Crystal; Space group; Case; Method; Remark; Result; lab value
Hf6PtAl2; P-62m; Ge-for-Al substitution, 1/6 substitution; DFT (PBEsol); -; energy of substitution -0.88 eV; -
InAlS2; I4/mcm; neutral Al self-interstitial, periodic cell with 32 atoms; r2SCAN+SOC; -; average DOS within approximately ±0.4 eV of the Fermi level 0.104 states/eV per atom; -
Mg2Zn3S4Se; I-4m2; -; DFT (PBEsol); -; electron effective mass 0.19 m0; -
Mg5LaY2; I4/mmm; (100) surface, 10.6 Å film; r2SCAN meta-GGA; -; work function φ 3.50 eV; -
CoPt3Ni2; Cmmm; (010) surface plane, 5.7 Å thick film; DFT (PBEsol); -; net magnetic moment μ 0.78 μB/atom; -
VW8; I4/mmm; (100) surface, 4.7 Å film; r2SCAN+rVV10; -; work function φ 4.05 eV; -
TiPtS3Se; Cm; -; DD-r2SCANH+SOC; -; "theoretical largest gap near E_F 0.852 eV; theoretical HOMO-LUMO gap 0.852 eV"; -
Mn3Co2; -; slab cut parallel to the (001) plane, t_film ≈ 9 Å, surface ∥ parent {11-21}_hex, Fe replacing the outermost Co; DFT (PBEsol); doubtful; net magnetic moment μ 0.48 μB/atom; -
Fe3Co4NiB4; Amm2; -; HSE06 hybrid DFT; -; "average DOS within approximately ±0.4 eV of the Fermi level 0.254 states/eV per atom; spin polarization near the Fermi level -10.40 %; largest local spin magnetic moment μ_spin 3.130 μB"; -
ScHfPd6; P4/mmm; -; HSE06 hybrid DFT; -; theoretical energy band gap 0.00 eV; -
ditungsten boride (W2B); I4/mcm; Se-for-B substitution, 1/8 substitution; HSE06 hybrid DFT; doubtful: it includes the strain energy of another functional's geometry; energy of substitution 4.31 eV; -
Ba3AlO; Pm-3m; -; r2SCAN+rVV10; -; cell volume per atom 32.2 Å3/atom; -
CaMnRuSi2; I-4m2; -; r2SCAN+rVV10; -; "average DOS within approximately ±0.4 eV of the Fermi level 0.452 states/eV per atom; spin polarization near the Fermi level -13.19 %; largest local spin magnetic moment μ_spin 3.153 μB"; -
TiMnSe4; C2/m; sheet, 2 layers; r2SCAN+rVV10; -; net magnetic moment μ 0.51 μB/atom; -
Ti3Mo3Al2; R32; -; optPBE-vdW; -; average DOS within approximately ±0.4 eV of the Fermi level 1.111 states/eV per atom; -
CdZn4S2Te3; Cm; -; DFT (PBEsol); -; bulk elastic modulus 56 GPa; -
RbLiAg2Br4; I222; Au substituting for Ag, 1 in 8; r2SCAN meta-GGA; -; "lattice parameter a 7.148 Å; b 7.814 Å; cell parameter along the c axis 8.625 Å; mean dopant-site bond length (CN = 2) 2.443 Å; lattice volume change on a per-atom basis 1.161 %"; -
stannite Cu2ZnSiTe4; I-42m; Pb-for-Cu substitution, 1/8 substitution; r2SCAN meta-GGA; -; theoretical HOMO-LUMO gap 0.000 eV; -
Sr3Zn8Ga3; P-1; neutral Zn vacancy defect (6-fold site), 28 atoms per supercell, pure elements as reference; r2SCAN+D4; -; formation enthalpy 0.77 eV; -
InAlNSb; P3m1; (11-20) surface plane, 5.8 Å thick film; HSE06 hybrid DFT; doubtful: this k-mesh is coarse for a metal; electron affinity (EA) 4.60 eV; -
alpha-TiAu; -; -; SG4; -; average DOS within approximately ±0.4 eV of the Fermi level 0.600 states/eV per atom; -
MnSn4Te2Se3; Cm; -; revTPSS; -; net magnetic moment μ 0.50 μB/atom; -
Pt2Ni2Cu2Al9; P-3m1; Ga substituting for Al (next to 6 Ni), 1 in 27; SevenNet-0 (machine-learned potential); -; energy of substitution 0.35 eV; -
Hf2RuAl3; P6_3/mmc; (10-10) surface plane, 9.0 Å thick film; vdW-DF-cx; -; work function φ 3.49 eV; -
AgZnTe2; I-42d; (110) surface, 8.8 Å film; r2SCAN meta-GGA; -; specific surface energy 0.32 J/m²; -
MgY2Ag; -; slab cut parallel to the (110) plane, thickness ~10 Å, Cd replacing the outermost Ag atoms; r2SCAN meta-GGA; -; work function φ 3.71 eV; -
Ti2AlC MAX phase; P6_3/mmc; Ca-for-Ti substitution, 1/16 substitution; r2SCAN+rVV10; -; average DOS within approximately ±0.4 eV of the Fermi level 0.433 states/eV per atom; -
BaCu2P4; Fddd; -; DFT (PBEsol); -; E_form -0.30 eV atom⁻¹; -
HfPdSi; Pnma; Nb-for-Hf substitution, 1/8 substitution; r2SCAN+D3(BJ); -; energy of substitution 0.85 eV; -
calcium pyrovanadate (Ca2V2O7); C2/m; -; DFT (PBEsol); -; E_form -2.84 eV atom⁻¹; Ca2V2O7 (P-1): formation enthalpy -3088.6 kJ/mol (298 K)
Mg2LaZn2Sn2; R-3m; (11-20) surface plane, 4.7 Å thick film; DFT (PBEsol); -; theoretical energy band gap 0.00 eV; -
TiCoGe; Pnma; (100) surface plane, 9.2 Å thick film; r2SCAN meta-GGA; -; average DOS within approximately ±0.2 eV of the Fermi level 0.402 states/eV per atom; -